{"compound": "Ru(0001) (clean)", "system": "band of the Mo-Cl stretch of Cl bonded to Mo and Ru (one mode per cell) at the reacting site before the step MoCl3* → MoCl2* + Cl* (earlier: MoCl5 dissociates at its bond to Cl, then the fragment gives Cl to the face), simulation cell of 1.0 nm²", "method": "PBEsol", "remark": "not checked against measurements; other bonds also changed, which the equation doesn't show", "infrared intensity (per cell, field normal to the surface) [km/mol]": 1.7}
{"compound": "amorphous SiO2 with 4.1 OH per nm²", "system": "band of the symmetric Si-O stretch of O bonded to two Si (mixed with the motion of the slab's own bonds; rock of CH2 bonded to C and Si; one mode per cell) at the reacting site before the step O-H* + O-Si(nPr)Cl2* → (O)2Si(nPr)Cl* + HCl (earlier: Si(nPr)Cl3 binds at O-H and loses Cl as HCl), 1.5 nm² cell", "method": "rev-vdW-DF2", "remark": "not checked against measurements; one small patch, and a learned potential made the glass; less sure, as it couples to atoms that were held", "infrared intensity (per cell, field normal to the surface) [km/mol]": 18}
{"compound": "β-Si3N4(0001) with surface densities of 6.0 nm⁻² for NH2 and 6.0 nm⁻² for NH", "system": "band of the symmetric Mo-F stretch of F bonded to Mo (mixed with the motion of the slab's own bonds; one mode per cell) at the reacting site after the step N-H* + MoF6 → N-MoF5* + HF, simulation cell of 1.5 nm²", "method": "rev-vdW-DF2", "remark": "not checked against measurements; other bonds also changed, which the equation doesn't show; the product may have lower forms; less sure, as it couples to atoms that were held", "infrared intensity (per cell, field normal to the surface) [km/mol]": 47}
{"compound": "amorphous InGaZnO4 surface carrying 6.9 × 10¹⁴ OH/cm²", "system": "band of the Ga-O stretch of OH bonded to Ga and Mo (one mode per cell) at the reacting site after the step O-H* + MoO2Cl2 → O-MoO2Cl* + HCl, simulation cell of 1.2 nm²", "method": "PBEsol", "remark": "not checked against measurements; one small patch, and a learned potential made the glass; the product may have lower forms; rough, from few k-points", "infrared intensity (per cell, summed over both in-plane directions) [km/mol]": 110}
{"compound": "silicon (001) (clean, 2x1 reconstruction)", "system": "band of the scissor of AsH2 bonded to Si (one mode per cell) at the reacting site after the step AsH3(g) → AsH2* + H* (at neighbouring atoms of two dimers in one row (bare Si and bare Ge)), simulation cell of 2.4 nm²", "method": "rev-vdW-DF2", "remark": "not checked against measurements; the product may have lower forms", "infrared intensity (per cell, field normal to the surface) [km/mol]": 0.3}